Calculated properties

A Zn atom (bonded to 4 O; 3.88 Å from the defect) at interstitial H (charge -1; as H on metal; nearest metals Zn at 1.6 Å, Zn at 1.9 Å, In at 2.0 Å, Zn at 2.2 Å and In at 3.4 Å) in amorphous In-Ga-Zn oxide (In:Ga:Zn = 5:1:6) was studied in LAK on r2SCAN geometries (remark: such values missed their lab check; a learned potential made the glass; usually not the lowest form at this charge), where its ⁶⁷Zn quadrupole coupling C_Q (eQV_zz/h) equals -10.0 MHz.